| compound | symmetry | method | result |
|---|---|---|---|
| monoclinic PdPtBi | C2/m, #12 | DFT-r2SCAN | elastic modulus c46 -10.2 GPa |
| CaB4 | P4/mbm | DFT-r2SCAN | density of states at the Fermi level 0.13 per eV per atom |